Calculated properties

compound  system  theory  remark  result
neutral Ge–Si bond hydrolysis in GeF3–SiH3 (SiGe cluster model) in water  associative route in pure H₂O, 3 explicit waters in addition to the reactants  ωB97M-V/SMD//B3LYP-D4  this method missed its lab check; the change with temperature is unreliable; ωB97M-V's barriers for Ge and SiGe are far above those from measured etch rates  Gibbs free energy barrier at 80 °C (largest rise from the reactants or any preceding minimum) 199.5 kJ mol⁻¹; log₁₀(k_TST/s⁻¹) per bond (pure H₂O, 80 °C) -16.6; Gibbs free energy barrier at 160 °C (largest rise from the reactants or any preceding minimum) 212.7 kJ mol⁻¹; log₁₀(k_TST/s⁻¹) per bond (pure H₂O, 160 °C) -12.7
the aqueous cleavage of the Si-O bond of Si(NHSiH3)(OSiH3)(OH)-OSiH3 (a cluster model of silicon oxynitride) by HF  3 further explicit waters, etchant at 1 mol/L, associative path  ωB97M-V/SMD//B3LYP-D4  this method missed its lab check; the change with temperature is unreliable  Gibbs free energy barrier at 80 °C (largest rise from the reactants or any preceding minimum) 66.2 kJ mol⁻¹; log10 of the per-bond transition state theory rate in s⁻¹ at 80 °C in 1 M etchant 3.1
breaking of the Y-O bond by HCl(aq) in yttrium silicate modeled as the cluster Y(OH)2(H2O)-OSi(OH)3  3 extra explicit H2O, [preassociated etchant] = 1 M, via initial coordination of the entering group to the metal  ωB97M-V/SMD//B3LYP-D4  this method missed its lab check; the change with temperature is unreliable; the metal has fewer neighbors than in many solids, so may react far more easily than its film; the metal may hold too few waters; ωB97M-V's barriers on metals are below measured ones; forms with a further bridge, which can be much lower, were left out  Gibbs free energy barrier at 80 °C (largest rise from the reactants or any preceding minimum) 41.0 kJ mol⁻¹; log₁₀(k_TST/s⁻¹) per bond (80 °C, [preassociated etchant] = 1 M) 6.8
aqueous-phase oxidation of Ge(SiH3)2F-SiH3 (a model cluster for SiGe) with H2O2 at the Ge-Si bond  extra explicit H2O: 3, etchant: 1 mol/L, reaction type: multistep oxidation  ωB97M-V/SMD//B3LYP-D4  this method missed its lab check; the change with temperature is unreliable; ωB97M-V's barriers for Ge and SiGe are far above those from measured etch rates  Gibbs free energy barrier at 80 °C (largest rise from the reactants or any preceding minimum) 114.6 kJ mol⁻¹; log10 of the per-bond transition state theory rate in s⁻¹ at 80 °C in 1 M etchant -4.1